At the LDA level, trigonal ordered Si$_{0.4375}$Ge$_{0.5625}$ (#156) (uniaxially strained by +2.4% along [0001], zero transverse strain) (remark: doubtful: the gap is so narrow that the bands may be crossed or inverted) shows a calculated E$_{gap}$ of 0.09 eV. According to r²SCAN+D3(BJ)+SOC, tetragonal BaMg$_{2}$AgZn (#107) has a density of electronic states g(E) within roughly 0.2 eV on either side of the Fermi level of 0.660 states/eV per atom.